- Ti2MoAu (P4/mmm), (110) surface, film thickness 4.5 Å: HSEsol work function 4.29 eV
- MoPt4 (I4/m), (100) surface, film thickness 12.4 Å: DFT (PBEsol) work function 5.35 eV
- Pd3As2 (Ibam), (010) surface, film thickness 20.5 Å: DFT (r2SCAN) work function 4.68 eV
- PuRu (Pm-3m), (110) surface, 4.7 Å film: PBEsol+SOC (remark: doubtful) work function 3.51 eV
- Y6AsSe5 (C2/m), (010) surface, 6.0 Å film: DFT (r2SCAN) work function 2.56 eV
- Nb3Si2 (P4/mbm), (100) surface, film thickness 13.4 Å: optB88-vdW work function 4.59 eV
- Ag2In (Pnma), (010) surface, film thickness 8.4 Å: optPBE-vdW work function 4.32 eV
- HfRuFeGa (F-43m), (110) surface, film thickness 4.3 Å: DFT (PBEsol) work function 4.15 eV
- CaScTaIr2 (I-4m2), (100) surface, film thickness 8.7 Å: MS-B86bl work function 3.31 eV
- HfNb2Se6 (C2/m), nanosheet, 2-layer-thick film: r2SCAN+SOC work function 5.29 eV
- nickel(III) fluoride, slab model of the (11-20) surface, approximately 10 Å thick, with Br on the outermost F sites: DFT (PBEsol) work function 5.42 eV
- Sc2Rh4ZnSn (R-3m), (10-10) surface, film thickness 6.4 Å: DFT (r2SCAN) work function 3.92 eV